Computed values

Compound	System	Functional	Remark	Result
pristine NiAl(110)	surface Al atom (bonded to 6 Ni and Al, and to N of the adsorbate; 0.3 Å above the adsorbate-free surface's top heavy atom; one of 2 alike) beside intact adsorbed Sn(NMe2)4, areal coverage of 1.08 per square nanometer	r²SCAN ΔSCF on r²SCAN+rVV10 geometries	its lab check passed, but had no case like this; partly dissociated, with a bond stretched by over 18%; its calibration, in a metal, may not carry over	core-level Al 2p3/2 binding energy (from the Fermi level, calibrated to one measured line) 72.64 eV
pristine (0001) facet of α-phase Al2O3	surface Al atom (bonded to 3 O, and to F of the adsorbate; 0.2 Å above the adsorbate-free surface's top heavy atom) beside intact adsorbed SF6, areal coverage of 0.73 per square nanometer	r²SCAN ΔSCF on r²SCAN+rVV10 geometries	its lab check passed, but had no case like this; its calibration, in a metal, may not carry over	core-level Al 2p3/2 binding energy (from the vacuum level of the adsorbate-free surface, calibrated to one measured line) 79.05 eV
clean Al(111)	surface Al atom (bonded to 3 Al, and to 2 O of the adsorbate; 0.9 Å above the adsorbate-free surface's top heavy atom) beside the adsorbed product of the step MoO2Cl2 → MoOCl2* + O*, areal coverage of 0.91 per square nanometer	r²SCAN ΔSCF on r²SCAN+rVV10 geometries	its lab check passed, but had no case like this; the product may have lower forms	core-level Al 2p3/2 binding energy (from the Fermi level, calibrated to one measured line) 73.55 eV; core-level Al 2p3/2 binding-energy shift (relative to the substrate's own line) 0.90 eV; initial-state part of the Al 2p3/2 shift (relative to the substrate's own line) 0.54 eV; final-state (screening) part of the Al 2p3/2 shift (relative to the substrate's own line) 0.36 eV
clean Co(0001)	Al atom (in CH3Al; bonded to C, and to 3 Co of the surface) of reacted AlMe2Cl (split into CH3Al (on Co), CH3 (on Co) and Cl (on Co)), areal coverage of 1.19 per square nanometer	r²SCAN ΔSCF on r²SCAN+rVV10 geometries	its lab check passed, but had no case like this; its calibration, in a metal, may not carry over; other products may be lower	core-level Al 2p3/2 binding energy (from the Fermi level, calibrated to one measured line) 72.47 eV